Calculated properties

PtSeS on Mo0.5W0.5Te2 / r2SCAN+rVV10 / interlayer binding energy: 16.1 meV Å⁻² / interlayer separation: 3.58 Å / interfacial dipole step ΔV: 0.221 eV
NaLuS2(10-14) deposited on cubic SrZrO3(110) / r2SCAN+rVV10 with HSE06 band edges / valence band offset of NaLuS2 with respect to SrZrO3: 1.76 eV / conduction band offset of NaLuS2 with respect to SrZrO3: 0.162 eV
PaLiN2 (space group P2/m) / r2SCAN / total magnetic moment per atom: 0.00 Bohr magnetons per atom
P42/mnm ZnF2(101) on P63/mmc MoS2(0001) / r2SCAN+rVV10 / ideal work of separation (W_sep): 0.341 J/m^2 / shortest distance across the interface: 2.88 Å / interface dipole barrier: 0.397 eV
film of Pt(111) on PdTe(0001), lattice match 2 / r2SCAN+rVV10 / ideal work of separation (W_sep): 2.24 J/m^2 / shortest distance across the interface: 2.53 Å / contact potential difference V_CPD: 0.942 eV
Bi(01-12) on a SnO2(110) substrate / r2SCAN+rVV10 with HSE06 band edges (remark: this method failed a lab check: a barrier's change between two metals on one substrate) / Schottky barrier Φn: -0.242 eV / Schottky barrier Φp: 3.10 eV
P63/mmc Ti2AlN(0001) on 4H SiC(10-10) / r2SCAN+rVV10 with HSE06 band edges (remark: this method failed a lab check: a barrier's change between two metals on one substrate) / Schottky barrier Φn: 1.37 eV / Schottky barrier Φp: 1.77 eV
hexagonal zirconium(II) oxide, partner: Pt(111), face: (1 0 1) / r2SCAN+rVV10 / DFT (r2SCAN+rVV10) work of adhesion to the platinum (111) surface: 4.07 J/m^2 / Wad/W_coh with Pt(111) (r²SCAN+rVV10): 0.96 / interface energy with Pt(111) (r2SCAN+rVV10): -0.02 J/m^2
ZnS(110)–TiGe2 interface / r2SCAN / interfacial energy: 0.518 J/m^2
interface of GaSb with In0.5625Al0.4375P, pseudomorphic on InAs0.0625P0.9375(001) / HSE06 with spin–orbit coupling / valence band offset of GaSb with respect to In0.5625Al0.4375P: 1.35 eV / theoretical band gap Eg of GaSb: 0.658 eV
Tm(0001) on a MgF2(100) substrate / r2SCAN+rVV10 with HSE06 band edges (remark: this method failed a lab check: a barrier's change between two metals on one substrate; 4f levels left out) / Schottky barrier Φn: 2.02 eV / Schottky barrier Φp: 7.61 eV
NbBO4(100) deposited on AlNbO4(001) / r2SCAN+rVV10 with HSE06 band edges / valence band offset of NbBO4 with respect to AlNbO4: 0.400 eV / conduction band offset of NbBO4 with respect to AlNbO4: -0.413 eV
InSc3O (space group P63/mmc) / r2SCAN / shear modulus of elasticity: 61 GPa / Young's modulus of elasticity: 148 GPa
film of Cu(111) on CaF2(111) / r2SCAN+rVV10 (remark: this method failed a lab check: work of separation) / ideal work of separation (W_sep): 0.435 J/m^2
(1 1 1) GaIrTi6 surface (space group Pm-3) / PBEsol / WF: 3.53 eV
film of YZn(110) on SrF2(111) / r2SCAN+rVV10 / shortest distance across the interface: 2.23 Å / interface dipole barrier: 1.22 eV
Pm-3m MgAu(110) on Fm-3m MgO(100), fit 2 / r2SCAN+rVV10 (remark: this method failed a lab check: work of separation) / ideal work of separation (W_sep): 0.612 J/m^2
film of hexagonal NbN(10-10) on cubic GaN(100) / r2SCAN+rVV10 (remark: this method failed a lab check: work of separation) / ideal work of separation (W_sep): 1.14 J/m^2
In2Sc6N (space group Fm-3m) / r2SCAN / bulk modulus K: 81 GPa
BeO(11-20) deposited on RbNdSe2(10-14) / r2SCAN+rVV10 with HSE06 band edges (remark: 4f levels left out) / valence band offset of BeO with respect to RbNdSe2: -3.17 eV / conduction band offset of BeO with respect to RbNdSe2: 3.91 eV
film of TmIn3(110) on As2Te3(001) / r2SCAN+rVV10 (remark: this method failed a lab check: work of separation) / ideal work of separation (W_sep): 1.37 J/m^2
F-43m AlP(110) on F-43m BP(110) / r2SCAN+rVV10 with HSE06 band edges / valence band offset of AlP with respect to BP: -1.15 eV / conduction band offset of AlP with respect to BP: -0.832 eV
HgCdO2(11-1) deposited on Zn3Mo2O9(001) / r2SCAN+rVV10 with HSE06 band edges / valence band offset of HgCdO2 with respect to Zn3Mo2O9: 0.377 eV / conduction band offset of HgCdO2 with respect to Zn3Mo2O9: -2.18 eV
hexagonal MoS2(0001) deposited on La4Ti3O12(0001) / r2SCAN+rVV10 with HSE06 band edges / valence band offset of MoS2 with respect to La4Ti3O12: 0.681 eV / conduction band offset of MoS2 with respect to La4Ti3O12: -2.37 eV